Calculations on free-standing wz-AlN(0001) (bulk space group P6_3mc, thickness of 2 cation layers) (2×2 cell, with 3 × (F⁻ added on the positive face and H⁺ added on the negative face) per 33 Å² cell) with r2SCAN+rVV10 (remark: not checked against measurements) yield a modulus of the in-plane polar displacement uIP (cations relative to anions, slab centre) of 0.000 Å.